{"formula": "Pca2₁ HfO2 with 3.12% Mg on cation sites, compensated by vacancies on 1.56% of O sites", "case": "0% biaxially strained (001) film, disorder represented by a single Hf31MgO63 SQS, concerted polarization flip, polar and spacer layers exchanging roles", "xc": "r²SCAN", "remark": "the same calculation in r2SCAN+rVV10 missed its lab check; real films switch at far lower fields", "forward-switching intrinsic E_c, from the steepest gradient of the energy–polarization path [MV/cm]": 24.1, "intrinsic coercive field for backward switching, from the steepest slope of the energy path [MV/cm]": 27.2}
{"formula": "COH* decomposition to CO* + H* on the Si termination of C49-TiSi2(021) in the a < c < b cell setting", "xc": "RPBE//rev-vdW-DF2", "remark": "not checked against measurements", "reaction energy at infinite separation of the adsorbed species [eV]": -0.72}